We ran r²SCAN on an O atom (bonded to 3 In; 3.06 Å from the defect) at interstitial H (charge -1; as H on metal; nearest metals In at 1.9 Å, Zn at 1.9 Å, Zn at 2.5 Å, In at 3.2 Å and In at 3.3 Å) in amorphous InGaZnO4 (cooled at 3 K/ps) (remark: not checked against measurements; a learned potential made the glass; usually not the lowest form at this charge; includes a lasting rearrangement of the glass; without the cell's charged background, about 0.2 eV higher per unit of positive charge; with the core hole its sign may differ) and found that its initial-state O 1s core-level binding energy shift relative to the O average in the defect-free film is -0.36 eV and its initial-state contribution to the O 1s binding energy shift, referenced to the same atom with no defect present is 0.29 eV.

When an O atom (bonded to 3 In and 1 Zn; 3.24 Å from the defect) at an O vacancy holding one H (charge +1; as H on metal; the missing O was bonded to 1 In and 3 Zn; nearest metals Zn at 2.0 Å, Zn at 2.1 Å, Zn at 2.4 Å, In at 2.5 Å and In at 3.0 Å) in amorphous In-Ga-Zn oxide (In:Ga:Zn = 3:1:1) is calculated with r²SCAN (remark: not checked against measurements; a learned potential made the glass; without the cell's charged background, about 0.2 eV higher per unit of positive charge; with the core hole its sign may differ), the initial-state O 1s core-level binding energy shift relative to the O average in the defect-free film is 0.27 eV and the initial-state contribution to the O 1s binding energy shift, referenced to the same atom with no defect present is 0.14 eV.

When an O atom (neighbours Ga at 1.85 Å (which has 4 O), Zn at 1.89 Å (4 O), Zn at 1.94 Å (4 O)) in amorphous In-Ga-Zn oxide (In:Ga:Zn = 1:3:6) (defect-free, quenched sample 3) is calculated with r²SCAN (remark: not checked against measurements; a learned potential made the glass), the initial-state O 1s core-level binding energy shift relative to the O average in the defect-free film is -0.25 eV.

We ran r²SCAN on an O atom (neighbours Ga at 1.82 Å (which has 4 O), Ga at 1.86 Å (4 O), Ga at 2.26 Å (6 O); 3.68 Å from the defect) at an O vacancy holding one H (charge +1; as H on metal; the missing O was bonded to 1 In and 2 Zn; nearest metals Zn at 1.8 Å, In at 2.0 Å, Zn at 2.8 Å, Zn at 2.9 Å and Zn at 3.0 Å) in amorphous In-Ga-Zn oxide (In:Ga:Zn = 1:1:2) (remark: not checked against measurements; a learned potential made the glass; without the cell's charged background, about 0.2 eV higher per unit of positive charge; with the core hole its sign may differ) and found that its initial-state O 1s core-level binding energy shift relative to the O average in the defect-free film is 0.10 eV and its initial-state contribution to the O 1s binding energy shift, referenced to the same atom with no defect present is -0.55 eV.

When an O atom (bonded to 3 In and 1 Zn; 3.11 Å from the defect) at interstitial H (charge +1; as a hydroxyl; nearest metals In at 2.6 Å, Zn at 2.7 Å, In at 2.7 Å, In at 2.7 Å and In at 2.8 Å) in amorphous indium gallium zinc oxide with an atomic ratio of In:Ga:Zn = 2:1:2 is calculated with r²SCAN (remark: not checked against measurements; a learned potential made the glass; without the cell's charged background, about 0.2 eV higher per unit of positive charge; with the core hole its sign may differ), the initial-state O 1s core-level binding energy shift relative to the O average in the defect-free film is 0.09 eV and the initial-state contribution to the O 1s binding energy shift, referenced to the same atom with no defect present is 0.14 eV.

When an O atom (bonded to 1 In and 2 Zn; 2.74 Å from the defect) at an O vacancy holding one H (charge +1; as H on metal; the missing O was bonded to 4 In; nearest metals In at 1.9 Å, In at 2.3 Å, In at 2.3 Å, In at 2.4 Å and In at 3.8 Å) in amorphous indium gallium zinc oxide with an atomic ratio of In:Ga:Zn = 5:1:6 is calculated with r²SCAN (remark: not checked against measurements; a learned potential made the glass; without the cell's charged background, about 0.2 eV higher per unit of positive charge; with the core hole its sign may differ), the initial-state O 1s core-level binding energy shift relative to the O average in the defect-free film is -0.27 eV and the initial-state contribution to the O 1s binding energy shift, referenced to the same atom with no defect present is 0.40 eV.

When an O atom (bonded to 1 Ga and 2 Zn; 2.90 Å from the defect) at an O vacancy (charge 0; the missing O was bonded to 2 In and 2 Zn; nearest metals In at 1.4 Å, Zn at 1.8 Å, Zn at 2.6 Å, In at 2.6 Å and Zn at 3.1 Å) in amorphous indium gallium zinc oxide with an atomic ratio of In:Ga:Zn = 5:1:3 is calculated with r²SCAN (remark: not checked against measurements; a learned potential made the glass; with the core hole its sign may differ), the initial-state O 1s core-level binding energy shift relative to the O average in the defect-free film is -0.38 eV and the initial-state contribution to the O 1s binding energy shift, referenced to the same atom with no defect present is 0.24 eV.

We ran r²SCAN on an O atom (bonded to 3 In and 1 Zn; 3.11 Å from the defect) at interstitial H (charge -1; as H on metal; nearest metals In at 1.9 Å, In at 2.3 Å, Zn at 2.6 Å, Zn at 2.9 Å and In at 3.2 Å) in amorphous In-Zn oxide (In:Zn = 5:1) (remark: not checked against measurements; a learned potential made the glass; usually not the lowest form at this charge; without the cell's charged background, about 0.2 eV higher per unit of positive charge; with the core hole its sign may differ) and found that its initial-state O 1s core-level binding energy shift relative to the O average in the defect-free film is 0.16 eV and its initial-state contribution to the O 1s binding energy shift, referenced to the same atom with no defect present is 0.15 eV.